Simulation summary

- SrAl2HfO6 (space group R32): PBEsol ΔE_f -3.1 eV per atom
- Pt2PbSi (space group Pmc21): r²SCAN density of states N(E) averaged over approximately E_F ± 0.2 eV 0.398 states/eV per atom
- ordered Ge0.25Si0.75 (space group Pmm2), at 1 GPa: PBE hole conductivity effective mass (directional harmonic mean) 0.191 mₑ
- ordered Cd0.5Mg0.5Te (space group P3m1), +0.8% biaxial strain in the (0001) plane: PET-MAD-S 1.6 (machine-learned potential) E_strained − E_unstrained 0.946 meV atom⁻¹, average in-plane stress (σ_xx + σ_yy)/2 (tensile > 0) 0.537 GPa